CsAgInF6 [Imma] by DFT (r2SCAN) => E_f -2.38 eV/atom
MgGa [Cmcm] by DFT (r2SCAN) => absorption cross section per unit volume of a small sphere in water from 400 to 700 nm 8.5 μm²/μm³, absorption cross section per unit volume of a small sphere in water from 700 to 1350 nm 6.7 μm²/μm³
NiCu9Au2 [P-1] by DFT (r2SCAN) => calculated band gap with SOC 0.00 eV
Bi3Te2Se2 [C2/m] by r2SCAN+rVV10 => reflectance at 450 nm 63 %, reflectance at 550 nm 58 %, reflectance at 633 nm 51 %, reflectance at 650 nm 50 %
Zr4Cu3P8 [P-4m2] by DFT (r2SCAN) => interband ε2 averaged over 800–2500 nm 22
TlAgNpBr6 [P-31c] by r2SCAN+U => local magnetic moment on Np 3.01 μB, local magnetic moment on Br -0.03 μB
Cs4CeAc3S8 [R-3m] by r2SCAN+rVV10 => Ce spin moment magnitude (with SOC) 0.99 μB, net spin moment with SOC 0.99 μB per formula unit
Cr2MnC [Cmcm] by DFT (r2SCAN) => single-crystal elastic constant C44 124 GPa, single-crystal elastic constant C55 179 GPa, single-crystal elastic constant C66 121 GPa
Cs2GaAlSe4 [C2] by hybrid DFT (HSE06) => calculated energy gap 3.64 eV
CrPaZrO6 [P-31c] by r2SCAN+U => local magnetic moment on Cr 2.55 μB
C13H16N2O2 [Cc] by r2SCAN+rVV10 => E_f -0.18 eV/atom
Pd5Cu2Ag2 [P-1] by DFT (r2SCAN) => absorption cross section per unit volume of a small sphere in water from 400 to 700 nm 20 μm²/μm³, absorption cross section per unit volume of a small sphere in water from 700 to 1350 nm 4.5 μm²/μm³
KBaCuBr4 [P21/m] by r2SCAN+rVV10 => n-type DOS effective mass 0.38 m_0, effective DOS Nc (T = 300 K) 5.8e+18 cm⁻³, energy distance from the lowest conduction band to the next 0.81 eV, mh 3.2 m_0, hole density-of-states effective mass 6.1 m_0, valence-band effective DOS at room temperature 3.8e+20 cm⁻³
Ca12Zn6Sn [Im-3] by DFT (r2SCAN) => imaginary part of the interband dielectric function at 0.5 eV 98, imaginary part of the interband dielectric function at 0.75 eV 33, imaginary part of the interband dielectric function at 1 eV 31, imaginary part of the interband dielectric function at 1.25 eV 26, imaginary part of the interband dielectric function at 1.5 eV 19, imaginary part of the interband dielectric function at 2 eV 9.4
C9H10ClN3O5Ru [P-1] by r2SCAN+rVV10 => distance between the nearest ruthenium and chlorine atoms 2.46 Å
CoNi [R-3m] by DFT (r2SCAN) => bulk elastic modulus 222 GPa
Sc6MgAg5 [Immm] by DFT (r2SCAN) => density of states at the Fermi energy 0.70 per eV per atom
Pd8AuBi2 [C2/m] by DFT (r2SCAN) => Pd 4d PDOS per atom integrated over occupied states 9.4, centre of gravity of the occupied Pd 4d states with respect to the Fermi energy -2.45 eV, Au 5d PDOS per atom integrated over occupied states 9.7, centre of gravity of the occupied Au 5d states with respect to the Fermi energy -3.98 eV, Bi 6s PDOS per atom integrated over occupied states 1.7, centre of gravity of the occupied Bi 6s states with respect to the Fermi energy -11.20 eV
PbHgI2 [R3m] by r2SCAN+rVV10 => E_f -0.45 eV/atom
C14 Laves phase BaMg2 by DFT (r2SCAN) => single-crystal elastic constant C11 40.8 GPa, single-crystal elastic constant C12 15.9 GPa, single-crystal elastic constant C13 9.9 GPa, single-crystal elastic constant C33 50.1 GPa, single-crystal elastic constant C44 12.0 GPa
Mn2Si4O11 [P-1] by r2SCAN+U => magnetic moment per atom 0.00 μ_B/atom
AsTe3 [Cmmm] by r2SCAN+rVV10 => absorption cross section per unit volume of a small sphere in water from 400 to 700 nm 2.9 μm²/μm³, absorption cross section per unit volume of a small sphere in water from 700 to 1350 nm 0.42 μm²/μm³
SrMnF4 [Cmc21] by r2SCAN+U shifted to the HSE06 gap => RI (long-wavelength limit) 1.48, high-frequency dielectric constant 2.20, refractive index n (λ = 589 nm) 1.49, long-wavelength birefringence 0.017, birefringence Δn at 589 nm 0.017, νd 79
Y2CoZnC [P4/mmm] by DFT (r2SCAN) => electric field gradient (EFG) Vzz at zinc nuclei -1.64 ×10²¹ V/m², Zn-site field-gradient asymmetry parameter 0.00, absolute value of eQV_zz/h at the zinc nucleus 4.85 MHz, highest pure quadrupole resonance frequency of zinc 1.45 MHz, electric field gradient (EFG) Vzz at carbon nuclei -2.57 ×10²¹ V/m², C-site field-gradient asymmetry parameter 0.00